First-principles data

Q: What does one-shot HSE06 on r2SCAN+rVV10 orbitals and geometries give for a freestanding (101)-oriented Hf0.5Zr0.5O2 thin film 8 cation layers thick, cut from the ferroelectric orthorhombic Pca2_1 phase (polar axis c, Hf and Zr in alternate planes, with 1 × (O replaced by N on the positive face and H⁺ added on the negative face) per 37 Å² cell) (remark: not checked against measurements; sensitive to the arrangement of H; the k-mesh can miss a band edge)?
A: The ionization energy (IE) of the surface toward which the polarization points is 6.77 eV, the ionisation energy I of the surface with negative bound charge is 6.39 eV, the EA (positive polar face) is 1.69 eV, the E_vac − E_CBM at the negative polar face is 1.31 eV and the calculated band gap E_g (counting any surface states) is 5.08 eV.

Task: estimate the one-shot HSE06 on r2SCAN+rVV10 orbitals and geometries result for a free-standing (111) film of 6 cation layers cut from polar orthorhombic (Pca21) ZrO2 (polar axis c, 1×2 cell, with 2 × (OH⁻ added on the positive face and H⁺ added on the negative face) per 92 Å² cell) (remark: this method missed its lab check; sensitive to the arrangement of H; the k-mesh can miss a band edge).
Answer: ionization energy (IE) from the bulk VBM at the face with positive polarization charge 7.45 eV and ionisation energy from the bulk band edge (polarisation's negative face) 7.19 eV

Q: What does one-shot HSE06 on r2SCAN+rVV10 orbitals and geometries give for a free-standing (011) film of 8 cation layers cut from monoclinic (P21/c) HfO2 (with 1 HF taken up on each face per 37 Å² cell) (remark: this method missed its lab check; sensitive to the arrangement of H; the k-mesh can miss a band edge)?
A: The ionisation potential from the bulk valence band maximum averaged over the two faces is 8.36 eV.